- LaMgCu₄Al₂ (No. 166): r2SCAN Vzz at the La nucleus -9.50 ×10²¹ V/m², EFG asymmetry parameter η at the La site 0.00, La quadrupolar coupling constant CQ (absolute value) 47.3 MHz, highest zero-field quadrupole resonance frequency of the La nuclei 10.1 MHz, Vzz at the Mg nucleus -0.97 ×10²¹ V/m², EFG asymmetry parameter η at the Mg site 0.00
- AgBi₅Se₈ (No. 216): r2SCAN+rVV10 hydrostatic pressure coefficient of the energy gap -8.3 meV/GPa, theoretical ∂Eg/∂(ln V) 0.43 eV, theoretical direct-gap volume deformation potential aV 0.12 eV, bulk modulus 51.5 GPa
- C₁₈H₂₂MgO₁₄ (No. 2): r2SCAN+rVV10 energy offset between the first and second valence bands 0.08 eV
- NiP2TeO8 (P-1): r2SCAN+U P–O nearest-neighbor distance 1.49 angstrom, Ni–O nearest-neighbor distance 1.93 angstrom, Te–O nearest-neighbor distance 1.96 angstrom
- FeRh₄Ga₅ (No. 123): r2SCAN highest spin moment in any atom-centred sphere 2.43 μ_B
- Cs₂TiO(P₂O₇) (No. 19): r2SCAN bulk modulus B 29 GPa
- Gd₂Ni₂Cu (No. 71): r2SCAN optical dielectric constant (real part, 633 nm) -1.3, imaginary relative permittivity (2nk) at 633 nm 21
- Y₁₁Co₄Ga₉ (No. 65): r2SCAN formation energy -0.50 eV/atom
- Y₃ZrNi₈ (No. 160): r2SCAN bulk modulus B 140 GPa
- Ba2PtZn7 (P-4m2): r2SCAN L* 83, color coordinate a* 2, CIELAB yellow-blue coordinate b* 3, chroma in the CIE L*a*b* colour space 4
- C₁₁H₁₀N₄O₃S₂ (No. 2): r2SCAN r2SCAN Eg w/o SOC 2.69 eV
- LiUO2(BO3) (P21/c): r2SCAN shifted to the HSE06 gap index of refraction for 589 nm light polarized perpendicular to the bc-plane 1.86, refractive index along the c axis at 589 nm 1.90, b-axis refractive index at 589 nm 1.91
- Ca(N3)2 (Fddd): r2SCAN shifted to the HSE06 gap refractive index n (λ → ∞) 1.93, optical dielectric constant 3.71, n(589 nm) 1.98, Δn(λ → ∞) 0.673, birefringence value (Δn) at λ = 589 nm 0.740, reciprocal dispersive power 24
- Rb2MgZr2Te6 (C2/m): r2SCAN+rVV10 Vzz at the Rb nucleus -3.90 ×10²¹ V/m², EFG asymmetry parameter η at the Rb site 0.03, Rb quadrupolar coupling constant CQ (absolute value) 12.6 MHz, highest zero-field quadrupole resonance frequency of the Rb nuclei 6.30 MHz, Vzz at the Mg nucleus -0.33 ×10²¹ V/m², EFG asymmetry parameter η at the Mg site 0.26
- Tl₂CaPtO₆ (No. 14): r2SCAN cell volume per atom 13.0 A^3/atom
- NiAlCr4S8 (F-43m): r2SCAN net magnetization 0.00 μB/atom
- Li₂Sc₂NiPdPb₂ (No. 115): r2SCAN energy above the convex hull 3 meV/atom, cohesive energy of the solid 3.75 eV/atom, ρ 8.30 g/cm^3, formation energy per atom including spin-orbit coupling -0.552 eV/atom
- Y2AgS (Cmcm): r2SCAN average Bader volume per Y atom 16.8 Å^3, average Bader volume per Ag atom 30.7 Å^3, average Bader volume per S atom 28.1 Å^3
- Ba₄Ag₂Mn₂O₂(AsO₃)(AsO₄)₃ (No. 1): r2SCAN+U saturation magnetisation μ_0M_s 0.21 T
- La₈O₅N₃ (No. 166): r2SCAN mean net atomic charge of La from Bader analysis 1.63 e, mean net atomic charge of O from Bader analysis -1.48 e, mean net atomic charge of N from Bader analysis -1.87 e
- ordered Ba₀.₂Sr₀.₈Mg (No. 123): r2SCAN shear modulus μ 11.4 GPa, Young's modulus 28.7 GPa, Poisson coefficient 0.25, ρ 2.67 g/cm^3, bulk modulus 19.5 GPa, universal anisotropy factor AU 2.7
- Y₂CS (No. 160): r2SCAN with spin–orbit coupling spin-orbit-induced spin splitting in the valence band 0.00 meV, spin-splitting energy ΔE (CB) 0.00 meV, spin-splitting strength α in the conduction band 0.06 eV Å
- RhPdCuZn (No. 216): r2SCAN interband ε2 at 3 eV 11, interband ε2 at 5 eV 5.3
- Nb₁₂CuAl₃ (No. 47): r2SCAN interband ε2 at 3 eV 20, interband ε2 at 5 eV 11
- Li₄IrCuGe₂ (No. 115): r2SCAN cell volume per atom 13.0 A^3/atom
- YMg₄Pt (No. 51): r2SCAN cell volume per atom 22.4 A^3/atom
- Y2RhIrGa4 (Amm2): r2SCAN N(EF) with SOC 0.61 per eV per atom
- AlCr₂Se₄ (No. 227): r2SCAN Al–Se nearest-neighbor distance 2.43 angstrom, Cr–Se nearest-neighbor distance 2.58 angstrom
- Ca₂Rh₃PtAs₄ (No. 115): r2SCAN ρ 8.06 g/cm^3
- Sr₁₆Ru₁₅O₄₈ (No. 2): r2SCAN mean net atomic charge of Sr from Bader analysis 1.63 e, mean net atomic charge of Ru from Bader analysis 1.90 e, mean net atomic charge of O from Bader analysis -1.14 e
- Cs₃PaSe₈ (No. 121): r2SCAN+rVV10 shear modulus μ 9.0 GPa, Young's modulus 23.3 GPa, Poisson coefficient 0.29, ρ 4.91 g/cm^3, bulk modulus 18.6 GPa, universal anisotropy factor AU 1.0
- BiIr₄S₈ (No. 12): r2SCAN shear modulus μ 63.6 GPa, Young's modulus 162 GPa, Poisson coefficient 0.28, ρ 8.65 g/cm^3, bulk modulus 117 GPa, universal anisotropy factor AU 0.54